Computed values

With DFT (PBE), we obtain for Ga7AlN2P6 (Cm) a calculated occupied-unoccupied gap of 0.000 eV.

Calculations on the F_O defect (next to 6 Mg) in rhombohedral ordered Mg0.6Zn0.4O (R-3m, #166) (20% F substitution) with DFT (PBEsol) yield a calculated occupied-unoccupied gap of 0.000 eV.